At the HSE06 level, ordered AgSn0.5Ge0.5Br3 (R3) shows a theoretical minimum vertical band gap of 2.709 eV. At the EAM (force field) level, Au5Pt (P4/mmm) shows a lowest optical phonon frequency at Γ (imaginary shown as negative) of 37.13 cm⁻¹.